We ran HSE06 on monoclinic ordered PdSe₁.₅S₀.₅ [C2/m] and found that its calculated band gap is 0.00 eV.

We ran r2SCAN on NbRhP [Pnma] and found that its field gradient Vzz (P) is 1.52 ×10²¹ V/m² and its field gradient's asymmetry (P) is 0.38.